Mg$_{2}$Y$_{2}$LuIn (space group P$\bar{3}$m1), (0001) plane strained biaxially by +1.5%, remaining dimensions unchanged; PET-OMAD-S (machine-learned potential); E$_{strained}$ − E$_{unstrained}$: 4.552 meV/atom; average in-plane stress (σ$_{xx}$ + σ$_{yy}$)/2 (tensile > 0): 1.852 GPa
BeZn3SeTe3 (space group Pmm2); optB88-vdW; V/N: 26.0 Å^3/atom
ZrSn$_{2}$S$_{3}$Se$_{3}$ (space group P3m1); evGW0@r2SCAN; theoretical E$_{g}$^dir: 1.708 eV
NaGdSe$_{2}$ (space group R$\bar{3}$m); r2SCAN; maximum local spin moment: 7.020 μB
MgPbSSe (space group C2/m); optB88-vdW; hole effective mass m$_{h}$* harmonically averaged over directions: 0.378 m_0
Nd$_{2}$Ir$_{3}$Pt (space group R$\bar{3}$m); LDA; density of states N(E) averaged over approximately E$_{F}$ ± 0.4 eV: 3.072 states/eV per atom; spin polarisation of the electronic states near the Fermi level: 81.14 %; maximum local spin moment: 3.174 μB
CsAuC2 (space group P4/mmm); PET-OMat-S (machine-learned potential); ΔE$_{f}$: 0.09 eV per atom
CoIrGe$_{2}$Si$_{2}$ (space group R$\bar{3}$m); PET-OMat-S (machine-learned potential); ΔE$_{f}$: -0.27 eV per atom
HP3-SiS$_{2}$, ε$_{biax}$ = +0.8% in the (100) plane; r2SCAN; theoretical bandgap energy: 3.57 eV
CaAl2S4 (space group Cccm); LDA (remark: doubtful); hole effective mass m$_{h}$* harmonically averaged over directions: 0.767 m_0
CsRbLi$_{2}$Hg$_{2}$S$_{4}$ (space group Cmm2); PET-MAD-S 1.6 (machine-learned potential); wavenumber of the lowest-lying optical phonon at the Brillouin zone centre (negative if imaginary): 32.42 1/cm
BaAs$_{3}$ (space group C2/m), ε$_{biax}$ = +1.6% in the (001) plane; PET-OMAD-S (machine-learned potential); wavenumber of the lowest-lying optical phonon at the Brillouin zone centre (negative if imaginary): 44.51 1/cm